We ran r²SCAN on SrPdSi3 [P4/nmm] and found that its volume is 18.6 Å³ per atom.

When LiMgBN2 [I-4m2] is calculated with r²SCAN (remark: without LO-TO splitting), the top zone-centre optical mode is 1731 cm^-1.